{"formula": "N-modified Cu(111) (9.1 N nm⁻² added to the bare surface)", "case": "recoil ejection of N from the surface, outermost surface N, 3-fold coordinated to Cu, one run after a 5.748 eV kick straight out along the normal, lateral cell area 0.66 nm², 0 K", "xc": "r2SCAN molecular dynamics", "force pulling the N back (at 6.23 fs) [eV/Å]": 4.49, "force pulling the N back (at 13.92 fs) [eV/Å]": 3.51, "force pulling the N back (at 24.81 fs) [eV/Å]": 1.91, "force pulling the N back (at 37.88 fs) [eV/Å]": 0.91, "force pulling the N back (at 60.34 fs) [eV/Å]": 0.20, "force pulling the N back (at 88.41 fs) [eV/Å]": 0.07}
{"formula": "N-modified Mo(110) (10.7 N nm⁻² added to the bare surface)", "case": "recoil ejection of N from the surface, 10.2 eV N recoil perpendicular to and away from the surface, site 0.33 Å below the outermost atom, 3 N–Mo surface bonds, cell area 0.84 nm², 0 K, one run", "xc": "r2SCAN molecular dynamics", "force pulling the N back (at 47.65 fs) [eV/Å]": 1.21, "force pulling the N back (at 61.56 fs) [eV/Å]": 0.46}